When a 4-atom Pd nanocluster on a single-layer 1T-SnS₂ nanosheet is calculated with r2SCAN+rVV10 (remark: this method missed its lab check; reactions weren't searched for, so a lower one may exist), the energy of a surface-bond-breaking form relative to the ground-state intact form is -1.32 eV.

When Mg_6 cluster on monolayer MoSe₂ is calculated with r2SCAN+rVV10 (remark: this method missed its lab check; reactions weren't searched for, so a lower one may exist), the energy of a surface-bond-breaking form relative to the ground-state intact form is -2.00 eV.

When Bi_5/(2×1)-O/Mo(110) (θ_O = 0.5 ML, O at 3-fold hollow sites) is calculated with r2SCAN+rVV10 (remark: this method missed its lab check; reactions weren't searched for, so a lower one may exist), the energy of a surface-bond-breaking form relative to the ground-state intact form is -0.07 eV.

We ran r2SCAN+rVV10 on a 4-atom Mn cluster on bare C54-TiSi2(001) (remark: the thin slab distorts; the surface is metastable, as it has a lower form; this method missed its lab check; reactions weren't searched for, so a lower one may exist) and found that its energy of a surface-bond-breaking form relative to the ground-state intact form is -2.49 eV.

We ran r2SCAN+rVV10 on a 5-atom Mg cluster on bare rutile TiO2(110) (remark: depends on the slab's thickness; this method missed its lab check; reactions weren't searched for, so a lower one may exist) and found that its energy of a surface-bond-breaking form relative to the ground-state intact form is 0.05 eV.

We ran PBEsol on a supported W_5 cluster on the θ-TaN(0001) surface with a complete NH layer in the next N positions (remark: an idealized termination; the same calculation in r2SCAN+rVV10 missed its lab check; reactions weren't searched for, so a lower one may exist) and found that its energy of a surface-bond-breaking form relative to the ground-state intact form is -6.79 eV.

We ran r2SCAN+rVV10 on a 6-atom W cluster on clean h-La₂O₃(0001) (remark: this method missed its lab check; reactions weren't searched for, so a lower one may exist) and found that its energy of a surface-bond-breaking form relative to the ground-state intact form is -0.08 eV.

When a cluster of 4 copper atoms on a silanized, (101)-oriented α-cristobalite SiO₂ substrate with 2.4 trimethylsilyloxy and 2.4 OH groups per square nanometre is calculated with r2SCAN+rVV10 (remark: this method missed its lab check; reactions weren't searched for, so a lower one may exist), the energy of a surface-bond-breaking form relative to the ground-state intact form is -1.21 eV.

We ran r2SCAN+rVV10 on Ni_5 cluster on β-Si₃N₄(101̄0) with 4.5 NH₂ and 4.5 NH groups per nm² (remark: this method missed its lab check; reactions weren't searched for, so a lower one may exist) and found that its energy of a surface-bond-breaking form relative to the ground-state intact form is -0.87 eV.

When a 3-atom Au cluster on Si(111), with one CH3 on each top Si atom is calculated with r2SCAN+rVV10 (remark: this method missed its lab check; reactions weren't searched for, so a lower one may exist), the energy of a surface-bond-breaking form relative to the ground-state intact form is -1.08 eV.

When Ni_6 on TiN(111):NH, with NH in all sites of the next N layer is calculated with r2SCAN+rVV10 (remark: an idealized termination; this method missed its lab check; reactions weren't searched for, so a lower one may exist), the energy of a surface-bond-breaking form relative to the ground-state intact form is -3.07 eV.